h-boron nitride (P63/mmc), nearest-neighbor C_B–Al_B pair, at the measured lattice, charge +1, atom: N with 1 C at 1.33 Å, 1 B at 1.46 Å and 1 Al at 1.80 Å, 1.3 Å from the defect
functional: HSE06 ΔSCF on r2SCAN geometries
remark: such values missed their lab check
N 1s BE shift vs. pristine crystal: 1.41 eV

epitaxial Al0.25Ga0.75N on GaN(0001) with no misfit strain relaxation, N atom (bonded to 4 Ga at 1.89 to 1.99 Å; 3.2 Å from the defect's centre; 1.6 Å into the GaN from the interface at the Ga face (0001) of GaN) at an N vacancy with added H (charge +2; 1.4 Å into the GaN from the interface at the Ga face (0001) of GaN) in a stack
functional: HSE06 ΔSCF
remark: atoms' shifts narrowly missed their lab check; one small model of the interface; the alloy is an ordered stand-in; the passivant doesn't stay bonded at the defect
N 1s BE shift (reference: mean line position inside defect-free GaN): 0.95 eV